DFT results

According to optB88-vdW, the BaRuPtO₆ (11-20) surface (space group #149) (5.3 Å film) has a conduction band minimum below the vacuum level of 5.6 eV.

According to SCAN+rVV10, an isolated sheet of HgPtCl₆ (space group #12) (3 layers) has an energy of cleavage of 0.3 J m⁻².

According to MACE-MPA-0 (machine-learned potential), La₄Zn₄Si₃Ge (space group #5) has a volume of 23 Å³/atom.

According to HSE06, a substitutional Bi impurity at the Se site (site 1 of 3) in Ag₃PSe₄ (space group #31) (1 in 16) (remark: doubtful: this method may have relaxed the cell to another structure than the given one) has a calculated largest energy gap near the Fermi level of 0.798 eV, a calculated energy gap between occupied and unoccupied states of 0.798 eV, a total spin moment m_s of the cell of 1 μ_B and a maximum atom-resolved spin moment of 0.278 μ_B.

At the HISS level, a (001) film of YCoAl2 (about 14 Å thick, with Ge for the outermost Al) shows a calculated E_g of 0.0 eV.

According to r²SCAN, the Zr₃NO (0001) surface (space group #148) (20.8 Å film) has a calculated E_g of 0.0 eV.

According to GGA-PBEsol, the (010) surface of RhGeO4 (space group Cmmm) (12.6 Å film) has a specific surface energy of 1.4 J m⁻².

At the r²SCAN level, a substitutional Cd impurity at the In site in InGa₅P₆ (space group #146) (1 in 4) (remark: doubtful) shows a substitution energy of 1.1 eV.

At the r²SCAN level, a neutral vacant Se site (site 2 of 3) in Mg₂Zn₄S₃Se₃ (space group #6) (24-atom cell, from the pure elements) shows a defect formation enthalpy ΔH_f of 4.1 eV.

At the r2SCAN+rVV10 level, a neutral O vacancy (next to 2 Ga and 1 W) in Ga2MnWO8 (space group Cmmm) (24-atom cell, from the pure elements) (remark: doubtful: it includes the strain energy of another functional's geometry) shows a defect formation enthalpy ΔH_f of 4.2 eV.

According to GGA-PBEsol, BeZnTe2 (space group Pna21) has a hole effective mass (harmonic mean over directions) of 0.317 m_e, a modulus of rigidity (Hill average) of 31.05 GPa, a modulus of elasticity (Hill average) of 78.37 GPa, a VRH Poisson's ratio of 0.262 and a polycrystalline longitudinal sound velocity of 4.175 km/s.

At the r2SCAN+D4 level, the MgAgCl₃ (11-20) surface (space group #148) (9.7 Å film) shows a specific surface energy of 0.3 J m⁻².

According to GGA-PBEsol, ScInMnMoO₆ (space group #146) has an enthalpy of formation of -2.1 eV/atom.

According to r2SCAN+rVV10, a neutral O vacancy (site 2 of 2) in Pb2HfRuO6 (space group I4/m) (30-atom cell, from the pure elements) (remark: doubtful: it includes the strain energy of another functional's geometry) has a defect formation enthalpy ΔH_f of 4.3 eV.

According to TASK, the (001) surface of CsGaBr4 (space group Pnma) (10.0 Å film) has a conduction band minimum below the vacuum level of 2.5 eV.

At the HSE06 level, a substitutional Zr impurity at the Hf site in HfTiGe (space group #157) (1 in 9) (remark: doubtful: it includes the strain energy of another functional's geometry) shows a substitution energy of -0.2 eV.

According to HSE06, a substitutional Ti impurity at the Mg site in trirutile MgBi₂O₆ (1 in 4) has a substitution energy of -2.6 eV.

According to r2SCAN+SOC, Ag₄Zn (space group #12) has a N(E) within ~0.4 eV of E_F of 0.252 states/eV per atom.

At the HSE06 level, a substitutional As impurity at the Se site in W₂SSeTe₂ (space group #156) (1 in 4) (remark: doubtful: it includes the strain energy of another functional's geometry) shows a substitution energy of 1.6 eV.

According to HSE06, BaAg₂SnSe₃Te (space group #1) has a calculated E_g of 0.6 eV.

At the EV93 level, the Ta₂WN₃ (11-20) surface (space group #187) (8.7 Å film) shows a N(E) within ~0.2 eV of E_F of 0.384 states/eV per atom.

At the MACE-MPA-0 (machine-learned potential) level, a neutral vacant Sc site in ScCrS₃ (space group #148) (30-atom cell, from the pure elements) shows a defect formation enthalpy ΔH_f of 5.8 eV.

According to r²SCAN, a substitutional Be impurity at the Cd site in chalcopyrite CdGeAs₂ (1 in 8) has a substitution energy of 0.3 eV.

According to r2SCAN+D3(BJ), Bi₄SSeTe₄ (space group #8) has a mean interatomic distance between bismuth and its 4 nearest neighbouring atoms of 3.010 angstrom.

At the r²SCAN level, a substitutional Ca impurity at the Gd site in Mg₃Gd (space group #225) (1 in 8) (remark: not the ground state) shows a spin polarisation in the vicinity of the Fermi level of 3.89 %, a total spin moment m_s of the cell of 51.91 μ_B and a maximum atom-resolved spin moment of 7.313 μ_B.

At the PET-OMAD-S (machine-learned potential) level, Mg₂ScTiRh₂Pt₂ (space group #111) shows an enthalpy of formation of -0.8 eV/atom.

According to MS-PBEl, a substitutional Na impurity at the Ca site in CaRuO₃ (space group #182) (1 in 6) has a N(E) within ~0.4 eV of E_F of 0.548 states/eV per atom.

According to HSE06, beta-MoGe₂ has a calculated E_g of 0.0 eV. Experiment gives MoGe2 (phase not stated) a band gap of 0 eV (metallic, no gap).

At the PET-OMAD-S (machine-learned potential) level, Mg2Cd2ZnS3Se2 (space group Cm) shows a volume of 24 Å³/atom.

At the r2SCAN+SOC level, the Mg₃RhPt₂ (10-10) surface (space group #164) (3.8 Å film) shows a work function φ of 3.5 eV.

According to LMBJ, a neutral vacant Se site (site 1 of 3) in HgZn₅S₃Se₃ (space group #25) (24-atom cell) has a calculated largest energy gap near the Fermi level of 2.483 eV and a calculated energy gap between occupied and unoccupied states of 2.483 eV.

At the SCAN+rVV10 level, an isolated sheet of Sn₂ZrF₈ (space group #12) (1 layer) shows a calculated minimum direct band gap of 4.966 eV.